Relaxed structures from a DFT study of a C dangling bond (backed by three Si) near the interface of Al2O3 on 4H-SiC(0001)

They can include metastable forms and reference structures, such as a clean host or a free molecule. Learned potentials proposed many of the starting structures, and made any amorphous part.

A reaction's end (Al50C75H6O81Si75), relaxed in r2SCAN:
287
Lattice="11.0974 0 0 -0.4268 11.0892 0 0.2194 0.2714 24.2736" pbc="T T T"
C 8.192 0.818 0.108
C 10.352 3.127 0.22
C 7.341 3.782 0.199
C 4.303 4.478 0.178
C 6.496 6.704 0.217
C 0.461 8.24 0.183
C 5.584 9.663 0.223
C 0.094 0.157 0.33
C 5.198 1.567 0.346
C 8.698 8.971 0.257
C 2.25 2.357 0.362
C 1.309 5.284 0.379
C 9.477 6.023 0.421
C 3.466 7.575 0.361
C 2.619 10.509 0.396
Si 6.5 0.298 0.806
Si 8.621 2.554 0.776
Si 5.634 3.319 0.849
Si 4.763 6.223 0.783
Si 6.903 8.447 0.793
Si 9.014 10.73 0.85
Si 0.472 1.91 0.927
Si 7.744 5.487 0.891
Si 1.725 7.055 0.879
Si 0.893 9.921 0.916
Si 3.534 1.116 1.026
Si 2.665 4.097 0.98
Si 9.931 7.741 0.975
Si 3.95 9.251 0.994
Si 10.724 4.787 1.057
C 6.487 0.338 2.733
C 8.62 2.557 2.72
C 4.757 6.263 2.722
C 6.927 8.475 2.72
C 0.516 1.853 2.8
C 5.626 3.313 2.76
C 2.634 4.064 2.837
C 7.75 5.509 2.784
C 1.77 7.011 2.785
C 9.899 7.746 2.834
C 3.914 9.251 2.845
C 0.924 9.96 2.797
C 9.048 10.71 2.751
C 3.494 1.108 2.861
C 10.735 4.782 2.886
Si 1.777 0.598 3.435
Si 9.884 1.343 3.4
Si 6.912 2.067 3.369
Si 3.934 2.838 3.447
Si 9.012 4.271 3.43
Si 6.039 5.034 3.398
Si 3.066 5.796 3.419
Si 8.178 7.239 3.407
Si 5.209 7.983 3.383
Si 2.205 8.729 3.439
Si 10.311 9.476 3.428
Si 7.335 10.201 3.379
Si 4.369 10.957 3.445
Si 0.933 3.56 3.472
Si 0.077 6.519 3.464
C 1.775 0.587 5.317
C 9.886 1.333 5.299
C 6.9 2.064 5.28
C 3.918 2.817 5.328
C 0.93 3.545 5.343
C 9.023 4.276 5.319
C 6.039 5.029 5.296
C 3.06 5.775 5.314
C 0.073 6.505 5.339
C 8.176 7.24 5.302
C 5.197 7.978 5.287
C 2.202 8.719 5.324
C 10.312 9.468 5.312
C 7.328 10.194 5.282
C 4.346 10.945 5.323
Si 6.481 0.338 5.923
Si 3.487 1.084 5.937
Si 0.495 1.815 5.943
Si 8.595 2.555 5.933
Si 5.631 3.304 5.929
Si 7.745 5.516 5.932
Si 4.768 6.259 5.935
Si 9.881 7.739 5.936
Si 6.898 8.471 5.926
Si 3.918 9.21 5.935
Si 0.922 9.949 5.943
Si 9.028 10.695 5.926
Si 2.638 4.047 5.95
Si 10.734 4.774 5.95
Si 1.779 6.994 5.957
C 6.467 0.327 7.806
C 3.48 1.073 7.815
C 0.496 1.804 7.823
C 8.588 2.548 7.821
C 5.628 3.298 7.816
C 2.632 4.032 7.833
C 10.732 4.764 7.83
C 7.751 5.513 7.815
C 4.763 6.25 7.823
C 1.775 6.977 7.839
C 9.88 7.732 7.812
C 6.889 8.465 7.813
C 3.909 9.203 7.826
C 0.923 9.933 7.821
C 9.025 10.687 7.809
Si 8.16 0.816 8.444
Si 5.194 1.567 8.43
Si 10.3 3.029 8.441
Si 8.593 8.958 8.445
Si 10.739 11.16 8.444
Si 2.206 2.302 8.45
Si 7.326 3.802 8.468
Si 4.344 4.523 8.454
Si 1.342 5.249 8.47
Si 9.454 6.011 8.455
Si 6.473 6.737 8.462
Si 3.482 7.477 8.465
Si 0.488 8.206 8.458
Si 5.616 9.693 8.467
Si 2.626 10.437 8.454
C 8.138 0.8 10.336
C 5.187 1.569 10.299
C 10.286 3.005 10.318
C 9.465 6.015 10.327
C 6.473 6.725 10.344
C 0.49 8.186 10.348
C 8.584 8.954 10.32
C 10.741 11.138 10.328
C 2.208 2.296 10.354
C 7.33 3.809 10.39
C 4.339 4.508 10.351
C 1.333 5.222 10.375
C 3.468 7.466 10.361
C 5.603 9.684 10.374
C 2.622 10.437 10.351
Si 3.494 1.072 10.943
Si 0.487 1.783 10.91
Si 8.575 2.517 10.9
Si 5.624 3.279 10.945
Si 2.632 4.016 10.947
Si 9.011 10.668 10.912
Si 6.424 0.325 10.98
Si 10.692 4.738 10.962
Si 7.787 5.558 11.04
Si 4.773 6.241 10.96
Si 1.758 6.941 10.963
Si 9.865 7.736 10.962
Si 6.884 8.443 11.004
Si 3.896 9.19 10.964
Si 0.922 9.902 10.96
H 0.511 1.744 12.387
O 10.555 4.633 12.544
H 4.743 6.211 12.452
O 9.08 10.719 12.548
O 6.221 0.427 12.624
O 3.62 1.137 12.616
O 8.471 2.423 12.562
O 5.591 3.159 12.617
O 2.767 3.995 12.626
O 1.816 6.886 12.618
O 9.745 7.89 12.614
O 6.911 8.305 12.602
O 3.801 9.29 12.61
O 0.917 9.71 12.605
O 7.971 5.719 12.667
Al 4.274 10.861 13.507
Al 3.98 2.821 13.562
Al 8.089 7.402 13.557
Al 6.897 2.256 13.699
Al 9.345 4.026 13.676
Al 2.006 8.454 13.663
Al 10.138 9.403 13.691
Al 9.572 1.004 13.777
Al 2.552 5.347 13.938
O 10.326 2.571 14.197
O 10.474 11.073 14.434
O 7.963 0.972 14.603
O 5.058 1.782 14.622
O 7.708 3.695 14.556
O 8.674 8.872 14.616
O 2.725 10.09 14.602
O 3.91 4.284 14.729
O 2.888 7.006 14.7
O 0.458 8.707 14.73
Al 1.104 10.988 14.838
O 2.048 1.616 14.857
O 1.248 4.486 14.95
Al 0.724 2.729 15.092
O 9.711 5.168 15.06
O 5.182 10.351 15.109
O 7.6 6.773 15.231
Al 7.873 5.065 15.702
Al 6.678 11.121 15.768
Al 0.098 5.431 15.938
Al 3.845 9.513 16.031
Al 8.123 8.33 16.216
Al 4.708 1.297 16.282
Al 4.421 4.283 16.408
Al 2.826 7.067 16.453
Al 0.345 8.552 16.541
O 0.941 6.822 16.57
O 0.627 10.574 16.59
O 11.05 2.282 16.697
O 6.205 4.299 16.673
O 4.518 7.915 16.803
O 2.293 8.773 16.788
O 6.38 1.32 16.874
O 7.349 9.96 16.894
O 9.69 8.439 17.113
O 3.518 10.984 17.053
O 4.005 2.679 17.169
O 3.226 5.425 17.206
O 8.778 4.924 17.329
Al 0.301 0.8 17.566
Al 6.903 2.9 17.631
O 0.28 4.635 17.577
Al 10.016 3.461 17.742
O 7.255 7.372 17.698
Al 1.963 10.282 17.839
O 8.563 2.44 17.974
Al 5.605 7.739 18.19
Al 1.849 5.015 18.312
O 1.905 0.89 18.427
Al 8.553 6.348 18.352
O 0.545 8.993 18.603
O 9.723 11.149 18.575
Al 3.258 2.021 18.655
Al 7.066 10.286 18.66
O 5.511 9.437 18.878
Al 9.84 8.986 18.95
O 2.287 3.45 19.163
O 6.241 3.445 19.245
O 2.812 9.57 19.246
O 10.529 2.654 19.333
O 9.785 7.136 19.336
Al 9.166 1.368 19.415
O 7.377 0.768 19.547
O 1.731 6.329 19.494
O 5.206 6.476 19.531
O 4.578 1.127 19.554
Al 1.724 8.162 19.63
O 8.112 9.243 19.561
Al 4.263 10.416 19.667
O 8.014 5.528 19.806
Al 6.355 5.075 19.994
Al 0.93 2.867 20.179
Al 5.99 2.114 20.452
Al 9.408 6.312 20.898
O 10.108 9.464 20.866
O 1.374 1.35 21.011
Al 4.263 6.94 21.069
O 2.688 7.825 21.114
O 9.648 0.866 21.194
O 0.735 4.263 21.204
Al 1.602 5.936 21.406
Al 8.397 9.189 21.363
O 4.31 9.993 21.372
Al 10.801 11.068 21.402
O 4.841 3.025 21.471
O 3.422 5.477 21.63
O 0.01 6.97 21.604
O 7.468 2.39 21.695
O 8.284 7.422 21.75
O 1.127 9.76 21.731
H 5.787 0.621 21.788
O 6.497 5.164 21.82
O 5.643 7.793 21.814
H 5.373 1.193 22.041
O 9.313 4.785 22.014
O 7.11 10.29 21.982
Al 2.798 9.409 22.17
Al 8.271 0.878 22.352
Al 7.725 3.981 22.488
Al -0.07 8.568 22.482
Al 2.131 1.225 22.607
Al 4.059 4.085 22.57
Al 6.859 6.777 22.554
Al 5.557 9.471 22.56
Al 10.895 4.303 22.737
O 0.508 0.654 23.143
O 2.691 2.814 23.12
O 9.376 9.298 23.098
O 1.22 5.388 23.223
O 2.828 11.036 23.168
O 3.705 8.356 23.265
H 5.324 1.878 23.534
H 9.734 6.33 23.605

A reaction's end (Al50C75H6O81Si75), relaxed in r2SCAN:
287
Lattice="11.0974 0 0 -0.4268 11.0892 0 0.2194 0.2714 24.2736" pbc="T T T"
C 8.191 0.82 0.104
C 10.35 3.128 0.222
C 7.339 3.783 0.202
C 4.302 4.481 0.178
C 6.495 6.707 0.217
C 0.46 8.24 0.185
C 5.583 9.666 0.217
C 0.093 0.159 0.328
C 5.192 1.573 0.346
C 8.698 8.973 0.255
C 2.25 2.359 0.36
C 1.307 5.284 0.38
C 9.475 6.024 0.421
C 3.462 7.576 0.358
C 2.618 10.51 0.396
Si 6.497 0.302 0.801
Si 8.62 2.554 0.777
Si 4.761 6.226 0.782
Si 6.902 8.449 0.791
Si 9.014 10.732 0.848
Si 0.471 1.911 0.927
Si 5.631 3.322 0.85
Si 7.742 5.49 0.892
Si 1.723 7.055 0.88
Si 0.891 9.921 0.916
Si 3.532 1.118 1.029
Si 2.664 4.099 0.98
Si 9.93 7.742 0.975
Si 3.949 9.252 0.99
Si 10.722 4.788 1.058
C 6.485 0.34 2.73
C 8.618 2.558 2.72
C 4.756 6.266 2.722
C 6.926 8.477 2.718
C 9.047 10.712 2.75
C 0.515 1.855 2.8
C 5.624 3.315 2.76
C 2.633 4.065 2.837
C 7.748 5.511 2.784
C 1.768 7.012 2.785
C 9.898 7.747 2.834
C 3.913 9.252 2.842
C 0.923 9.962 2.796
C 3.492 1.109 2.862
C 10.733 4.783 2.887
Si 1.775 0.599 3.435
Si 9.883 1.345 3.4
Si 6.91 2.069 3.369
Si 3.932 2.84 3.448
Si 9.01 4.272 3.43
Si 6.037 5.036 3.398
Si 3.065 5.797 3.419
Si 8.177 7.241 3.407
Si 5.208 7.985 3.381
Si 2.204 8.73 3.437
Si 10.309 9.477 3.427
Si 7.333 10.203 3.377
Si 4.367 10.959 3.443
Si 0.932 3.562 3.472
Si 0.075 6.52 3.464
C 1.774 0.588 5.317
C 9.885 1.335 5.298
C 6.898 2.065 5.28
C 3.917 2.818 5.329
C 0.929 3.546 5.343
C 9.021 4.277 5.319
C 6.038 5.031 5.296
C 3.059 5.776 5.314
C 0.072 6.506 5.34
C 8.175 7.241 5.302
C 5.197 7.979 5.286
C 2.202 8.72 5.323
C 10.31 9.47 5.311
C 7.327 10.196 5.28
C 4.345 10.946 5.322
Si 6.479 0.34 5.923
Si 3.486 1.085 5.936
Si 0.494 1.817 5.943
Si 8.594 2.556 5.932
Si 5.63 3.305 5.929
Si 7.744 5.517 5.932
Si 4.767 6.261 5.935
Si 9.88 7.74 5.936
Si 6.897 8.473 5.925
Si 3.917 9.212 5.934
Si 0.921 9.95 5.942
Si 9.027 10.696 5.925
Si 2.637 4.048 5.95
Si 10.733 4.776 5.95
Si 1.779 6.995 5.956
C 6.466 0.327 7.805
C 3.48 1.074 7.814
C 0.495 1.805 7.822
C 8.588 2.549 7.821
C 5.627 3.299 7.815
C 2.632 4.034 7.833
C 10.731 4.765 7.83
C 7.75 5.514 7.815
C 4.763 6.252 7.822
C 1.774 6.978 7.838
C 9.879 7.733 7.811
C 6.888 8.467 7.812
C 3.909 9.204 7.825
C 0.922 9.934 7.821
C 9.024 10.688 7.808
Si 8.159 0.817 8.443
Si 5.193 1.568 8.429
Si 2.205 2.303 8.449
Si 10.299 3.03 8.441
Si 8.592 8.959 8.445
Si 10.739 11.161 8.443
Si 7.325 3.803 8.469
Si 4.344 4.524 8.454
Si 1.341 5.251 8.47
Si 9.453 6.012 8.455
Si 6.472 6.738 8.462
Si 3.482 7.478 8.465
Si 0.487 8.207 8.458
Si 5.615 9.694 8.466
Si 2.626 10.438 8.453
C 8.137 0.8 10.336
C 5.187 1.57 10.298
C 10.285 3.006 10.317
C 9.464 6.015 10.327
C 6.472 6.726 10.344
C 0.49 8.187 10.348
C 8.584 8.955 10.319
C 2.621 10.438 10.349
C 10.74 11.139 10.327
C 2.208 2.297 10.353
C 7.329 3.81 10.39
C 4.339 4.508 10.351
C 1.332 5.223 10.375
C 3.468 7.467 10.361
C 5.603 9.685 10.374
Si 3.494 1.073 10.941
Si 0.486 1.783 10.909
Si 8.575 2.517 10.899
Si 5.623 3.279 10.947
Si 2.631 4.017 10.947
Si 9.011 10.668 10.911
Si 6.424 0.326 10.979
Si 10.691 4.739 10.962
Si 7.786 5.559 11.04
Si 4.772 6.242 10.96
Si 1.758 6.942 10.963
Si 9.865 7.736 10.962
Si 6.884 8.444 11.004
Si 3.895 9.192 10.965
Si 0.922 9.904 10.959
H 0.511 1.745 12.386
O 10.553 4.633 12.545
H 4.742 6.212 12.452
O 9.082 10.719 12.547
O 6.223 0.43 12.624
O 3.618 1.136 12.612
O 8.473 2.421 12.561
O 5.589 3.156 12.619
O 2.766 3.994 12.625
O 1.818 6.888 12.618
O 9.746 7.89 12.613
O 6.912 8.306 12.602
O 3.798 9.292 12.611
O 0.919 9.713 12.604
O 7.971 5.72 12.667
Al 4.275 10.866 13.512
Al 3.974 2.814 13.563
Al 8.09 7.402 13.557
Al 6.9 2.251 13.693
Al 9.346 4.025 13.677
Al 2.014 8.457 13.66
Al 10.141 9.402 13.691
Al 9.574 1.003 13.777
Al 2.555 5.345 13.938
O 10.327 2.57 14.196
O 10.475 11.072 14.434
O 7.965 0.97 14.601
O 5.049 1.764 14.618
O 7.708 3.692 14.554
O 8.678 8.869 14.616
O 2.73 10.094 14.604
O 3.909 4.277 14.731
O 2.894 7.005 14.698
O 0.464 8.708 14.728
O 2.05 1.618 14.848
Al 1.107 10.988 14.833
O 1.249 4.487 14.948
Al 0.726 2.73 15.089
O 9.711 5.165 15.062
O 5.19 10.34 15.107
O 7.6 6.77 15.231
Al 7.87 5.061 15.701
Al 6.681 11.117 15.767
Al 0.1 5.431 15.937
Al 3.853 9.51 16.031
Al 8.127 8.326 16.217
Al 4.71 1.296 16.285
Al 4.422 4.281 16.409
Al 2.83 7.065 16.451
Al 0.35 8.551 16.539
O 0.946 6.822 16.568
O 0.633 10.575 16.586
O 11.058 2.282 16.695
O 6.206 4.295 16.668
O 4.521 7.91 16.807
O 2.298 8.772 16.787
O 6.383 1.318 16.87
O 7.353 9.956 16.894
O 9.694 8.437 17.111
O 3.53 10.98 17.058
O 4.006 2.677 17.172
O 3.227 5.423 17.206
O 8.772 4.915 17.331
Al 0.305 0.8 17.563
Al 6.911 2.897 17.626
O 0.278 4.637 17.577
Al 10.018 3.458 17.737
O 7.257 7.367 17.699
Al 1.968 10.284 17.833
O 8.57 2.429 17.962
Al 5.607 7.73 18.194
Al 1.847 5.017 18.312
O 1.911 0.891 18.424
Al 8.546 6.336 18.357
O 0.549 8.988 18.598
O 9.73 11.146 18.572
Al 3.258 2.026 18.66
Al 7.074 10.279 18.66
Al 9.845 8.976 18.947
O 5.518 9.429 18.88
O 6.253 3.438 19.238
O 2.284 3.452 19.164
O 2.814 9.577 19.241
O 10.529 2.654 19.33
O 9.785 7.124 19.334
Al 9.168 1.362 19.406
O 7.385 0.76 19.543
O 1.733 6.329 19.497
O 5.204 6.471 19.539
O 4.58 1.128 19.565
Al 1.734 8.162 19.62
O 8.119 9.233 19.558
Al 4.27 10.416 19.651
O 8.004 5.524 19.812
Al 6.344 5.062 20.006
Al 0.928 2.867 20.179
Al 5.973 2.124 20.458
Al 9.405 6.306 20.898
O 10.115 9.463 20.862
O 1.378 1.351 21.01
Al 4.264 6.948 21.076
O 2.703 7.847 21.098
O 9.654 0.871 21.19
O 0.731 4.261 21.206
O 4.841 3.086 21.432
Al 1.595 5.932 21.407
Al 8.408 9.185 21.36
O 4.318 10.023 21.371
Al 10.805 11.068 21.4
O 3.411 5.496 21.644
O 0.012 6.97 21.605
O 7.452 2.385 21.704
O 1.129 9.765 21.738
H 5.38 0.601 21.813
O 6.5 5.174 21.831
O 8.289 7.422 21.751
O 5.647 7.81 21.812
O 9.311 4.779 22.015
O 7.128 10.289 21.976
H 5.771 1.129 22.171
Al 2.801 9.414 22.169
Al 8.277 0.874 22.346
Al 7.72 3.983 22.494
Al -0.064 8.568 22.483
Al 5.579 9.492 22.548
Al 2.133 1.227 22.607
Al 4.056 4.097 22.567
Al 6.86 6.787 22.555
Al 10.891 4.299 22.739
O 0.508 0.659 23.142
O 2.699 2.815 23.118
O 9.381 9.299 23.096
O 1.215 5.385 23.225
O 2.829 11.037 23.169
O 3.69 8.344 23.259
H 5.286 1.887 23.537
H 9.733 6.33 23.606

A reaction's end (Al50C75H6O81Si75), relaxed in HSE06:
287
Lattice="11.0974 0 0 -0.4268 11.0892 0 0.2194 0.2714 24.2736" pbc="T T T"
C 8.19 0.822 0.115
C 10.351 3.133 0.227
C 7.339 3.786 0.206
C 4.303 4.481 0.187
C 6.496 6.707 0.225
C 0.459 8.243 0.192
C 5.584 9.666 0.232
C 0.093 0.162 0.329
C 8.7 8.975 0.253
C 5.197 1.57 0.355
C 2.252 2.361 0.357
C 1.306 5.286 0.374
C 9.476 6.026 0.428
C 3.463 7.581 0.359
C 2.616 10.513 0.392
Si 6.499 0.302 0.815
Si 8.621 2.558 0.784
Si 4.76 6.229 0.79
Si 6.906 8.451 0.8
Si 0.473 1.914 0.933
Si 5.632 3.322 0.859
Si 7.744 5.491 0.9
Si 1.724 7.057 0.884
Si 0.891 9.925 0.924
Si 9.015 10.733 0.856
Si 3.531 1.12 1.033
Si 2.661 4.1 0.985
Si 9.93 7.746 0.983
Si 3.946 9.257 1
Si 10.724 4.79 1.065
C 6.487 0.342 2.738
C 8.62 2.561 2.723
C 4.756 6.268 2.725
C 6.928 8.48 2.723
C 0.516 1.858 2.804
C 5.625 3.318 2.765
C 2.633 4.068 2.841
C 7.75 5.513 2.789
C 1.77 7.016 2.787
C 9.899 7.751 2.84
C 3.913 9.256 2.849
C 0.923 9.965 2.802
C 9.048 10.715 2.755
C 3.493 1.112 2.867
C 10.735 4.787 2.893
Si 1.776 0.602 3.438
Si 9.885 1.348 3.402
Si 6.912 2.072 3.372
Si 9.012 4.275 3.433
Si 6.038 5.04 3.4
Si 3.066 5.801 3.422
Si 8.178 7.243 3.41
Si 5.209 7.989 3.384
Si 2.205 8.733 3.441
Si 10.31 9.481 3.431
Si 7.335 10.205 3.381
Si 4.368 10.963 3.448
Si 3.933 2.843 3.45
Si 0.933 3.565 3.475
Si 0.077 6.524 3.467
C 1.775 0.592 5.319
C 9.886 1.339 5.299
C 6.9 2.069 5.28
C 3.919 2.823 5.33
C 0.931 3.55 5.345
C 9.023 4.281 5.319
C 6.039 5.035 5.296
C 3.06 5.781 5.314
C 0.074 6.511 5.34
C 8.176 7.245 5.302
C 5.198 7.984 5.286
C 2.203 8.724 5.325
C 10.312 9.474 5.313
C 7.329 10.2 5.281
C 4.347 10.951 5.324
Si 6.482 0.344 5.921
Si 3.487 1.09 5.935
Si 0.496 1.821 5.942
Si 8.596 2.56 5.931
Si 5.632 3.31 5.927
Si 2.638 4.054 5.95
Si 10.735 4.78 5.948
Si 7.746 5.521 5.93
Si 4.768 6.266 5.933
Si 9.881 7.745 5.934
Si 6.898 8.478 5.923
Si 3.919 9.216 5.932
Si 0.923 9.954 5.941
Si 9.029 10.701 5.924
Si 1.78 7 5.956
C 6.468 0.334 7.801
C 3.481 1.08 7.812
C 0.498 1.811 7.82
C 8.589 2.554 7.817
C 5.63 3.305 7.812
C 2.633 4.04 7.832
C 10.733 4.771 7.827
C 7.752 5.52 7.81
C 4.764 6.258 7.818
C 1.776 6.984 7.837
C 9.88 7.739 7.807
C 6.889 8.473 7.807
C 3.91 9.21 7.822
C 0.924 9.94 7.818
C 9.026 10.694 7.805
Si 8.161 0.823 8.438
Si 5.195 1.574 8.423
Si 2.208 2.31 8.446
Si 10.301 3.036 8.434
Si 4.346 4.53 8.448
Si 9.455 6.018 8.449
Si 8.594 8.964 8.438
Si 2.627 10.445 8.45
Si 10.741 11.166 8.438
Si 7.329 3.81 8.463
Si 1.342 5.257 8.469
Si 6.474 6.745 8.453
Si 3.483 7.485 8.46
Si 0.488 8.213 8.452
Si 5.617 9.701 8.46
C 8.139 0.807 10.329
C 5.189 1.577 10.29
C 2.211 2.306 10.348
C 10.287 3.011 10.307
C 4.343 4.516 10.342
C 9.466 6.023 10.319
C 6.474 6.734 10.33
C 0.49 8.195 10.339
C 8.585 8.961 10.31
C 2.622 10.447 10.345
C 10.743 11.144 10.32
C 7.334 3.818 10.382
C 1.333 5.23 10.374
C 3.47 7.477 10.353
C 5.607 9.693 10.364
Si 3.497 1.082 10.935
Si 0.488 1.79 10.898
Si 8.579 2.523 10.89
Si 5.63 3.286 10.931
Si 2.637 4.026 10.941
Si 4.775 6.252 10.946
Si 9.014 10.674 10.899
Si 6.425 0.333 10.97
Si 10.689 4.742 10.954
Si 7.787 5.571 11.029
Si 1.76 6.954 10.955
Si 9.865 7.744 10.952
Si 6.886 8.449 10.992
Si 3.899 9.203 10.955
Si 0.923 9.908 10.954
H 0.509 1.751 12.373
H 4.75 6.223 12.435
O 10.537 4.624 12.533
O 9.085 10.72 12.534
O 6.223 0.44 12.614
O 3.627 1.153 12.607
O 8.478 2.421 12.552
O 5.607 3.163 12.604
O 2.785 4.003 12.619
O 7.956 5.741 12.649
O 1.817 6.911 12.605
O 9.743 7.896 12.601
O 6.912 8.313 12.588
O 3.811 9.312 12.596
O 0.915 9.712 12.597
Al 4.013 2.829 13.539
Al 8.083 7.401 13.543
Al 4.276 10.874 13.498
Al 6.909 2.248 13.682
Al 9.36 3.992 13.677
Al 2.001 8.454 13.653
Al 10.129 9.396 13.681
Al 9.57 0.985 13.772
Al 2.561 5.318 13.955
O 10.335 2.542 14.189
O 10.455 11.05 14.44
O 7.718 3.689 14.542
O 7.96 0.965 14.593
O 5.059 1.778 14.61
O 8.671 8.86 14.608
O 2.723 10.064 14.597
O 3.918 4.267 14.729
O 2.881 6.979 14.694
O 0.462 8.725 14.728
Al 1.083 10.939 14.846
O 2.023 1.562 14.88
O 1.255 4.451 14.953
Al 0.723 2.692 15.1
O 9.728 5.126 15.064
O 5.167 10.368 15.114
O 7.624 6.759 15.227
Al 7.901 5.053 15.694
Al 6.674 11.122 15.766
Al 0.11 5.4 15.942
Al 3.833 9.509 16.028
Al 8.129 8.321 16.211
Al 4.707 1.278 16.268
Al 4.426 4.263 16.409
Al 2.821 7.054 16.445
Al 0.343 8.54 16.541
O 0.935 6.809 16.553
O 0.613 10.551 16.605
O 11.039 2.269 16.704
O 6.207 4.278 16.674
O 4.509 7.914 16.801
O 2.284 8.758 16.79
O 6.378 1.315 16.87
O 7.347 9.956 16.886
O 9.69 8.427 17.117
O 3.508 10.974 17.053
O 4.005 2.659 17.164
O 3.227 5.412 17.202
O 8.79 4.93 17.33
Al 0.298 0.789 17.573
Al 6.897 2.89 17.641
O 0.292 4.62 17.584
O 7.249 7.373 17.692
Al 10.019 3.455 17.75
Al 1.956 10.266 17.844
O 8.56 2.447 17.989
Al 5.601 7.742 18.186
Al 1.859 4.999 18.319
O 1.902 0.874 18.432
Al 8.549 6.352 18.351
Al 3.256 2.001 18.648
O 0.545 8.977 18.616
O 9.719 11.144 18.579
Al 7.071 10.283 18.656
O 5.513 9.437 18.878
Al 9.839 8.98 18.956
O 2.288 3.431 19.167
O 2.814 9.554 19.246
O 10.532 2.644 19.339
O 6.236 3.448 19.254
O 9.777 7.135 19.342
Al 9.165 1.36 19.419
O 7.382 0.763 19.543
O 1.742 6.316 19.498
O 5.205 6.48 19.536
O 4.577 1.121 19.559
Al 1.728 8.148 19.634
O 8.116 9.245 19.564
Al 4.261 10.409 19.671
O 8.008 5.536 19.805
Al 6.355 5.08 20
Al 0.93 2.859 20.188
Al 5.984 2.12 20.461
Al 9.397 6.317 20.902
O 10.107 9.46 20.881
O 1.365 1.346 21.029
Al 4.259 6.935 21.075
O 2.681 7.817 21.125
O 9.642 0.857 21.202
O 0.736 4.255 21.217
Al 1.6 5.93 21.413
Al 8.395 9.192 21.369
O 4.302 9.99 21.379
Al 10.795 11.065 21.42
O 4.843 3.021 21.488
O 3.421 5.473 21.639
O 0.007 6.965 21.608
O 7.468 2.39 21.7
O 1.122 9.761 21.749
H 5.79 0.608 21.773
O 6.498 5.166 21.823
O 8.276 7.427 21.753
O 5.632 7.787 21.828
H 5.393 1.185 22.049
O 9.308 4.79 22.017
O 7.105 10.286 21.989
Al 2.791 9.404 22.18
Al 8.264 0.876 22.358
Al 7.722 3.981 22.494
Al -0.076 8.565 22.489
Al 2.123 1.218 22.621
Al 4.063 4.083 22.58
Al 6.856 6.777 22.562
Al 5.549 9.466 22.571
Al 10.888 4.316 22.745
O 2.692 2.802 23.142
O 9.369 9.292 23.114
O 0.503 0.652 23.16
O 1.217 5.394 23.235
O 2.82 11.031 23.187
O 3.703 8.364 23.281
H 5.325 1.882 23.543
H 9.732 6.332 23.613
